D022 niobium trialuminide, In_Nb center, 20% In substitution by r²SCAN+D3(BJ)-ATM → near-Fermi-level density of states (DOS, window half-width ≈ 0.4 eV) 0.389 states/eV per atom
V4In2CN (space group P-3m1), O_C center, substitution level 1/4 by SOGGA → near-Fermi-level density of states (DOS, window half-width ≈ 0.4 eV) 0.825 states/eV per atom